{"formula": "bare Cu(111)", "case": "tetrakis(tert-butoxo)hafnium adsorbed, 1.48 nm² cell", "xc": "r2SCAN+rVV10", "nearest-neighbor distance from the molecule's Hf to surface Cu [Å]": 2.94, "nearest-neighbor distance from the molecule's O to surface Cu [Å]": 2.05, "maximum adsorption-induced Hf–O bond stretching in the molecule [%]": 10, "Bader net charge of the adsorbate [e]": -0.10}